Computed values

With vdW-DF-cx, we obtain for Co2FeIr6Zr3 (space group No. 12) (remark: not the ground state; doubtful: it includes the strain energy of another functional's geometry) an energy of mixing from ZrIr2Co and ZrIr2Fe in the P4/mmm structure of -1.535 meV/atom.